First-principles data

Q: What does HISS give for O vacancy in low-density a-InGaZnO4 (density 5.53 g/cm³) (remark: a learned potential made the glass; not checked against measurements; some of its traps are shallow in r2SCAN, and may ionise in a larger cell)?
A: The standard deviation of the ε(+2/0) transition level across defect sites is 0.29 eV, the SD of the (+2/0) CTL over sites, with any downhill hop taken in both charge states is 0.30 eV and the SD over sites of the +2/0 charge transition level, without a site change between charge states is 0.32 eV.

Task: estimate the DD-PBE0 result for the N_O defect in a-In-Ga-Zn-O with a cation ratio of In:Ga:Zn = 10:1:1 (remark: a learned potential made the glass; not checked against measurements, and a related check on crystals missed).
Answer: standard deviation of the ε(+1/-1) transition level across defect sites 0.28 eV and intersite standard deviation of the height of the (+1/-1) level above the top of the valence band 0.29 eV

Task: estimate the hybrid DFT (HSE06) result for an H-occupied O vacancy in amorphous In-Ga oxide with In:Ga = 2:1 (remark: a learned potential made the glass; not checked against measurements; the RPA puts such levels lower in energy; leaves out sites that trap nothing; some of its traps are shallow in r2SCAN, and may ionise in a larger cell).
Answer: standard deviation of the ε(+1/-1) transition level across defect sites 0.25 eV and SD of the (+1/-1) CTL over sites, with any downhill hop taken in both charge states 0.26 eV

Task: estimate the DFT (r2SCAN) result for H_i in a-In-Ga-Zn-O (In:Ga:Zn = 3:2:1) (remark: a learned potential made the glass; not checked against measurements; the RPA puts such levels lower in energy; some of its traps are shallow in r2SCAN, and may ionise in a larger cell).
Answer: standard deviation of the ε(+1/-1) transition level across defect sites 0.21 eV and SD of the (+1/-1) CTL over sites, with any downhill hop taken in both charge states 0.19 eV

Q: What does DD-PBE0 give for a doubly H-occupied O vacancy in amorphous indium gallium zinc oxide (In:Ga:Zn = 5:1:3) (remark: a learned potential made the glass; not checked against measurements)?
A: The standard deviation of the ε(+2/0) transition level across defect sites is 0.26 eV and the SD of the (+2/0) CTL over sites, with any downhill hop taken in both charge states is 0.18 eV.

Q: What does DFT (r2SCAN) give for an O vacancy holding one H in amorphous In-Ga oxide (In:Ga = 1:1) (remark: a learned potential made the glass; not checked against measurements; the RPA puts such levels lower in energy; some of its traps are shallow in r2SCAN, and may ionise in a larger cell)?
A: The standard deviation of the ε(+1/-1) transition level across defect sites is 0.31 eV and the SD of the (+1/-1) CTL over sites, with any downhill hop taken in both charge states is 0.27 eV.

Q: What does HSE06 (relaxed in HSE06) give for O_i in a-In-Ga-Zn-O (In:Ga:Zn = 4:2:3) (remark: a learned potential made the glass; not checked against measurements, and a related check on crystals missed)?
A: The standard deviation of the ε(0/-2) transition level across defect sites is 0.28 eV, the standard deviation of the ε(0/-1) transition level across defect sites is 0.46 eV, the standard deviation of the ε(-1/-2) transition level across defect sites is 0.25 eV, the intersite standard deviation of the height of the (0/-2) level above the top of the valence band is 0.26 eV, the intersite standard deviation of the height of the (0/-1) level above the top of the valence band is 0.42 eV and the intersite standard deviation of the height of the (-1/-2) level above the top of the valence band is 0.27 eV.

Task: estimate the HISS result for interstitial H in amorphous In-Ga-Zn oxide (In:Ga:Zn = 3:1:2) (remark: a learned potential made the glass; not checked against measurements).
Answer: standard deviation over sites of the (+1/-1) transition level (only hydride configurations counted for charge -1) 0.21 eV